Calculated properties

At the r2SCAN+rVV10 level, P4/nmm BaHfN2(001) on Cmc21 Cs2Se3(010) shows an interfacial work of separation of 0.394 J/m2, a shortest nearest-neighbor distance across the interface of 3.27 angstrom and a dipole potential step across the interface of -0.327 eV.